hexagonal Ti₂AlC in P6₃/mmc, #194, migration of the F interstitial, transition state (highest barrier) for (001) in-plane diffusion, F surrounded by 1 Al and 1 Ti, host Al off its lattice positions / r2SCAN / ħω of F (softer of two modes perpendicular to the path, fixed host) 14 meV / higher F vibrational frequency ħω normal to the jump path in a rigid host lattice 64 meV
HfC in Fm-3m, F migration by the interstitial mechanism, at rest F takes a site of C and pushes that atom out, at the highest saddle for diffusion in three dimensions, F next to 1 C / r2SCAN / ħω of F (softer of two modes perpendicular to the path, fixed host) 61 meV / higher F vibrational frequency ħω normal to the jump path in a rigid host lattice 83 meV